We ran CCSD(T)//ωB97X-D3(BJ) on gaseous CH2Ph (name: benzyl radical) and found that its adiabatic ionisation energy is 7.20 eV and its adiabatic electron affinity (AEA) is 0.91 eV.
We ran r2SCAN+rVV10 on Pt(111) + 7.5 Cl/nm² (adsorbed on the bare surface) (A = 0.80 nm² per surface cell) (remark: r2SCAN+rVV10's magnetism here may be an artefact) and found that its mean net atomic charge (Bader) before modification, surface Pt that gains 1 added Cl neighbours is -0.05 e, its ⟨q_Bader⟩ after modification, surface Pt coordinated by 1 added Cl is 0.14 e, its mean Pt–Pt back-bond length before modification, for back bonds that stay intact, surface Pt bonded to 1 of the added Cl is 2.782 Å and its mean Pt–Pt back-bond length after modification, intact back bonds of surface Pt bonded to 1 added Cl is 2.785 Å.